compound  symmetry  functional  result
orthorhombic La3Fe2Si7  Cmmm, No. 65  r2SCAN  average Bader volume of La 20.4 Å3; average Bader volume of Fe 14.3 Å3; average Bader volume of Si 19.7 Å3
tetragonal YbMo2Al4  I4/mmm, No. 139  r2SCAN  average Bader volume of Yb 15.5 Å3; average Bader volume of Mo 21.7 Å3; average Bader volume of Al 15.2 Å3
orthorhombic La2In2Sn  Cmcm, No. 63  r2SCAN  average Bader volume of La 27.0 Å3; average Bader volume of In 31.0 Å3; average Bader volume of Sn 38.7 Å3
monoclinic Ba2NiMnClF7  P21/m, No. 11  r²SCAN+U  average Bader volume of Ba 23.8 Å3; average Bader volume of Ni 8.9 Å3; average Bader volume of Mn 10.0 Å3; average Bader volume of Cl 28.0 Å3; average Bader volume of F 14.0 Å3